DFT results

amorphous oxide of In and Ga in the atomic ratio 1:1, Ga atom (bonded to 5 O at 1.83 to 2.13 Å), defect-free, melt-quenched sample 6 / HSE06 on r2SCAN geometries (remark: such values missed their lab check; a learned potential made the glass) / C_Q(⁷¹Ga): -13.7 MHz
amorphous 1:4:1 indium-gallium-zinc oxide, Ga atom (bonded to 5 O; 3.08 Å from the defect) at interstitial H (charge -1; as H on metal; nearest metals Ga at 1.6 Å, Zn at 2.7 Å, Ga at 3.1 Å, Ga at 3.2 Å and Zn at 3.3 Å) / r2SCAN meta-GGA (remark: such values missed their lab check; a learned potential made the glass; usually not the lowest form at this charge) / C_Q(⁷¹Ga): -15.3 MHz / asymmetry parameter of the nuclear quadrupole interaction: 0.72
amorphous oxide of In and Ga in the atomic ratio 1:5, Ga atom (neighbours O at 1.78, 1.82, 1.89 and 1.94 Å; nearest metal Ga at 2.66 Å; 3.71 Å from the defect) at an O vacancy (charge +2; the missing O was bonded to 2 In and 2 Ga; nearest metals Ga at 1.7 Å, Ga at 2.2 Å, In at 2.5 Å, In at 2.9 Å and Ga at 3.1 Å) / HSE06 on r2SCAN geometries (remark: such values missed their lab check; a learned potential made the glass; includes a lasting rearrangement of the glass) / C_Q(⁷¹Ga): -26.5 MHz / asymmetry parameter of the nuclear quadrupole interaction: 0.84
amorphous oxide of Ga and Zn in the atomic ratio 5:1, Ga atom (bonded to 4 O at 1.81 to 1.92 Å), defect-free, melt-quenched sample 3 / HSE06 on r2SCAN geometries (remark: such values missed their lab check; a learned potential made the glass) / C_Q(⁷¹Ga): 21.2 MHz